DFT-HSE06 predicts that a Li dopant on an Al site (Li_Al) in wurtzite AlN (P63mc) (charge +1, spin 3/2, about C3v symmetry, nucleus: Al with 4 N at 1.87 to 1.92 Å, 1.92 Å from the atom with the most spin, mean of 3 alike) (remark: the isotropic part lacks core polarization) has an isotropic ²⁷Al hyperfine coupling a of -8.06 MHz and an axial ²⁷Al hyperfine coupling b (A∥ = a + 2b) of 0.64 MHz.